DFT results

4H-silicon carbide in P63mc, substitutional iron impurity at the silicon site (Fe_{Si}), h configuration on the Si sublattice, M(q = -1) = 5 μ_B, M(q = -2) = 4 μ_B by DFT-HSE06 -> mass-weighted displacement ΔQ between charge states -1 and -2 0.46 amu^½ Å, largest shift in atomic position between the relaxed -1 and -2 charge states 0.05 Å
silicon (Si), sulfur-selenium pair (S_{Si}–Se_{Si}), total spin moment of 1 μB in the +1 charge state and 0 μB in the 0 charge state by DFT-HSE06 (remark: depends on the cell's size) -> mass-weighted displacement ΔQ between charge states +1 and 0 0.47 amu^½ Å, largest shift in atomic position between the relaxed +1 and 0 charge states 0.02 Å
O vacancy near the (1-100)-oriented 4H-SiC/SiO2 interface, within a-SiO2, 4.4 Å beyond interface 1, first shell of 2 Si by DFT-HSE06 (remark: one site in one model; this method missed its lab check; includes rebonding) -> mass-weighted displacement ΔQ between charge states +2 and 0 10.8 amu^½ Å
monoclinic hafnium dioxide in P21/c, tungsten-hydrogen pair (W_{Hf}–H_{i}), total spin moment of 2 μB in the -1 charge state and 1 μB in the -2 charge state, with a metastable structure in the -2 charge state by HISS -> mass-weighted displacement ΔQ between charge states -1 and -2 3.73 amu^½ Å, largest shift in atomic position between the relaxed -1 and -2 charge states 0.32 Å
argutite (germanium oxide), substitutional osmium impurity at the germanium site (Os_{Ge}), total spin moment of 2 μB in the 0 charge state and 1 μB in the -1 charge state by HISS -> mass-weighted displacement ΔQ between charge states 0 and -1 0.81 amu^½ Å, largest shift in atomic position between the relaxed 0 and -1 charge states 0.05 Å
gallium(III) phosphide (GaP), phosphorus interstitial (P_{i}), total spin moment of 1 μB in the 0 charge state and 0 μB in the -1 charge state by DFT-HSE06 -> mass-weighted displacement ΔQ between charge states 0 and -1 6.89 amu^½ Å, largest shift in atomic position between the relaxed 0 and -1 charge states 0.44 Å
beta-silicon nitride, vacancy-hydrogen pair (Vac_{Si}–H_{i}), total spin moment of 1 μB in the -2 charge state and 0 μB in the -3 charge state by DFT-HSE06 (remark: one charge is never the lowest (negative U)) -> mass-weighted displacement ΔQ between charge states -2 and -3 1.30 amu^½ Å, largest shift in atomic position between the relaxed -2 and -3 charge states 0.14 Å
aluminum nitride (AlN), substitutional strontium impurity at the aluminum site (Sr_{Al}), total spin moment of 2 μB in the +1 charge state and 1 μB in the 0 charge state by DFT-r2SCAN -> mass-weighted displacement ΔQ between charge states +1 and 0 1.76 amu^½ Å, largest shift in atomic position between the relaxed +1 and 0 charge states 0.14 Å
monoclinic zirconium oxide, substitutional nickel impurity at the zirconium site (Ni_{Zr}), total spin moment of 1 μB in the -1 charge state and 2 μB in the -2 charge state by DFT-r2SCAN -> mass-weighted displacement ΔQ between charge states -1 and -2 1.97 amu^½ Å, largest shift in atomic position between the relaxed -1 and -2 charge states 0.23 Å
quartz (silicon dioxide) in P3221, germanium-sodium pair (Ge_{Si}–Na_{i}), total spin moment of 0 μB in the +1 charge state and 1 μB in the 0 charge state, with a metastable structure in the 0 charge state by HISS (remark: one charge is never the lowest (negative U)) -> mass-weighted displacement ΔQ between charge states +1 and 0 5.37 amu^½ Å, largest shift in atomic position between the relaxed +1 and 0 charge states 0.48 Å
O vacancy near the o-HfO2(100)/a-SiO2 interface, o-HfO2, d = 4.5 Å from interface 2, 3 Hf neighbours by DFT-HSE06 (remark: one site in one model; this method missed its lab check) -> mass-weighted displacement ΔQ between charge states 0 and -2 6.2 amu^½ Å
gallium(III) nitride (GaN), calcium-manganese pair (Ca_{Ga}–Mn_{Ga}), total spin moment of 3 μB in the 0 charge state and 4 μB in the -1 charge state by DD-r2SCAN -> mass-weighted displacement ΔQ between charge states 0 and -1 1.25 amu^½ Å, largest shift in atomic position between the relaxed 0 and -1 charge states 0.15 Å
ordered Hf0.5Zr0.5O2 in Pc, fluorine-hydrogen pair (F_{O}–H_{i}), at an O site coordinated by 1 Hf and 2 Zr (mean distance 2.11 Å), magnetic moment 0 μB in charge state 0 and 1 μB in charge state -1 by DFT-r2SCAN (remark: one charge is never the lowest (negative U)) -> mass-weighted displacement ΔQ between charge states 0 and -1 3.73 amu^½ Å, largest shift in atomic position between the relaxed 0 and -1 charge states 0.27 Å
InGaZnO4 in P2/m, Li on Zn's site next to N on O's site, with its cations ordered, on the O site with 2 Ga + 2 Zn neighbours at a mean 2.03 Å, net spin 1 μB at charge -1 and 0 μB at charge -2 by DFT-r2SCAN (remark: the pair isn't bound at some charges; one charge would lose its carrier to a band) -> mass-weighted displacement ΔQ between charge states -1 and -2 5.64 amu^½ Å, largest shift in atomic position between the relaxed -1 and -2 charge states 0.46 Å
interstitial-type N defect near the boundary of a SiO2 layer on Si3N4, on the a-Si3N4 side, 5.9 Å from interface 1, bonds to Si: 3 at charge +1, 3 at charge -1 by DFT-HSE06 (remark: one site in one model; the glass itself may hold the carrier; the defect moves or rebonds away from this site; this method missed its lab check; includes rebonding) -> mass-weighted displacement ΔQ between charge states +1 and 0 6.0 amu^½ Å
bixbyite Y2O3, Y-site Mn, on the Y site with 6 O neighbours at a mean 2.28 Å, net spin 3 μB at charge +1 and 4 μB at charge 0 by DD-r2SCAN -> mass-weighted displacement ΔQ between charge states +1 and 0 2.99 amu^½ Å, largest shift in atomic position between the relaxed +1 and 0 charge states 0.40 Å
interstitial H atom near the interface of Si3N4 with GaN(1-100), 5.8 Å into the GaN from interface 2, bonded to 1 Ga + 1 N at charge +1, bonded to 3 Ga at charge -1 by DFT-HSE06 (remark: one site in one model; this method missed its lab check; includes rebonding) -> mass-weighted displacement ΔQ between charge states +1 and -1 7.4 amu^½ Å
hexagonal lanthanum(III) oxide, substitutional tin impurity at the lanthanum site (Sn_{La}), total spin moment of 0 μB in the -1 charge state and 1 μB in the -2 charge state, with a metastable structure in the -1 charge state by DFT-r2SCAN (remark: one charge is never the lowest (negative U); one charge would lose its carrier to a band) -> mass-weighted displacement ΔQ between charge states -1 and -2 8.97 amu^½ Å, largest shift in atomic position between the relaxed -1 and -2 charge states 0.59 Å
germanium (Ge), aluminum-aluminum pair (Al_{Ge}–Al_{Ge}), total spin moment of 1 μB in the -1 charge state and 0 μB in the -2 charge state by DD-r2SCAN (remark: the pair isn't bound at some charges) -> mass-weighted displacement ΔQ between charge states -1 and -2 1.76 amu^½ Å, largest shift in atomic position between the relaxed -1 and -2 charge states 0.07 Å
rutile SnO2 in P42/mnm, Cd on Sn's site, net spin 1 μB at charge -1 and 0 μB at charge -2 by HISS -> mass-weighted displacement ΔQ between charge states -1 and -2 3.42 amu^½ Å, largest shift in atomic position between the relaxed -1 and -2 charge states 0.17 Å
monoclinic gallia, calcium-vacancy pair (Ca_{Ga}–Vac_{O}), Ga site: 4-fold O coordination, mean distance 1.84 Å, O site: 3-fold Ga coordination, mean distance 1.91 Å, net moment 1 μB (q = +2) and 0 μB (q = +1), metastable geometry for q = +1 by DD-r2SCAN -> mass-weighted displacement ΔQ between charge states +2 and +1 2.91 amu^½ Å, largest shift in atomic position between the relaxed +2 and +1 charge states 0.23 Å
zinc(II) oxide (ZnO), vacancy-hydrogen pair (Vac_{Zn}–H_{i}), total spin moment of 2 μB in the +1 charge state and 1 μB in the 0 charge state by HISS -> mass-weighted displacement ΔQ between charge states +1 and 0 3.21 amu^½ Å, largest shift in atomic position between the relaxed +1 and 0 charge states 0.22 Å
zinc-blende ZnS in F-43m, Ni on Zn's site, net spin 2 μB at charge 0 and 1 μB at charge -1 by DD-r2SCAN -> mass-weighted displacement ΔQ between charge states 0 and -1 1.89 amu^½ Å, largest shift in atomic position between the relaxed 0 and -1 charge states 0.09 Å
indium(III) phosphide (InP), substitutional nickel impurity at the indium site (Ni_{In}), total spin moment of 3 μB in the 0 charge state and 2 μB in the -1 charge state by HISS -> mass-weighted displacement ΔQ between charge states 0 and -1 2.18 amu^½ Å, largest shift in atomic position between the relaxed 0 and -1 charge states 0.13 Å